Computed values

tetragonal KNaAuAsO₄ in I4̄; SevenNet-0 (machine-learned potential) (remark: doubtful: the cell and its end members may not have kept one structure); ΔH_mix relative to KNa₂AsO₄ (I4̄2m) and KAu₂AsO₄ (I4̄2m): 12.65 meV atom⁻¹